Q: What does rev-vdW-DF2 give for the band of the bend of OH bonded to two Hf (the 2nd highest in wavenumber of 4 such; 2 modes per cell) at the reacting site after the step (O)2HfCl2* + H2O → (O)2HfCl(OH)* + HCl (earlier: HfCl4 binds at O-H and loses Cl as HCl, then the grafted group loses Cl as HCl to another O-H) on hydroxylated m-HfO2(-111) with 2.3 terminal and 2.3 bridging OH groups per nm² (lateral cell size 1.3 nm²) (remark: such values missed their lab check in r2SCAN+rVV10; the product may have lower forms)?
A: The intensity-weighted average harmonic wavenumber is 934 cm^-1.

Task: estimate the LDA on PBEsol geometries result for chemical (antisite) disorder in molybdenum disilicide in I4/mmm (chemical long-range order 0.90 (1 ordered, 0 random), spin-polarized from a ferromagnetic start) (remark: relaxed without spin).
Answer: density of states at the Fermi level 0.25 states/(eV atom) and energy per atom relative to the perfect crystal 0.157 eV per atom

Task: estimate the r2SCAN+rVV10 result for Zn/Hf co-doped rocksalt Al0.75Sc0.25N with 8.33% Zn and 8.33% Hf on the cation sites (zero external stress, random alloy modelled by one Al28Sc12Hf4Zn4N48 SQS) (remark: this method missed its lab check).
Answer: ΔE relative to wurtzite 100.8 meV per formula unit

Task: estimate the r2SCAN result for a Si dangling bond (backed by three Si) near the interface of HfO2 on Si(001) (0.7 Å into the Si from interface 2, the lower (001) face of Si against HfO2, total charge 0, reaction: Si-H → bare Si + H on a nearby anion) (remark: one path at one site in one model; the same calculation in HSE06 missed its lab check).
Answer: activation energy of the forward reaction 1.20 eV, reverse reaction barrier 0.84 eV and EFS − EIS 0.35 eV

Q: What does DD-PBE0 on HSE06 geometries give for a Sn–Al defect pair (Sn_Si–Al_Si) in α-quartz silicon dioxide (charge 0, spin 1/2, about C1 symmetry, nucleus: Sn with 4 O at 1.89 to 1.98 Å, part of the defect, 1.98 Å from the atom with the most spin) (remark: HSE06, which gave the structure, may spread the hole too far)?
A: The Voronoi spin population of the atom is -0.007 electrons.

Task: estimate the PBEsol result for the band of the symmetric Mo-O stretch of O bonded to three Mo (one mode per cell) at the reacting site after the step OH* → O* + H* (earlier: OH is adsorbed alone) on bare molybdenum (110) substrate (lateral cell size 1.1 nm²) (remark: not checked against measurements; the product may have lower forms).
Answer: infrared intensity I⊥ (per cell, field perpendicular to the surface plane) 3.9 km/mol

Q: What does r2SCAN give for a W–N defect pair (W_Hf–N_O) in ordered Hf0.5Zr0.5O2 in Pc (polar orthorhombic phase, Hf and Zr in alternate (001) planes, charge +3, at a 3-fold site of O, C1 symmetry, local vibrational mode: the highest of 2, mainly a stretch of W-N) (remark: its lab check passed, but had no case like this; the structure may be metastable in r2SCAN)?
A: The isotopic shift in harmonic frequency on replacing the defect's ¹⁴N with ¹⁵N is -24.2 cm^-1 and the harmonic wavenumber shift Δν for ¹⁸O-for-¹⁶O substitution at one oxygen atom 1.46 Å from the defect's nitrogen is -2.9 cm^-1.

Task: estimate the r2SCAN+rVV10//rev-vdW-DF2 result for the reaction Co(tmeda)Cl2* + Si* → Co(tmeda)Cl* + SiCl* on Si-terminated CoSi2(111) (tmeda: tetramethylethylenediamine) (remark: the same calculation in rev-vdW-DF2 missed its lab check; the barrier may be too low, as DFT didn't follow the whole path; a lower minimum lies just before the saddle).
Answer: ETS − EIS, with the reactants adsorbed separately as the initial state 0.47 eV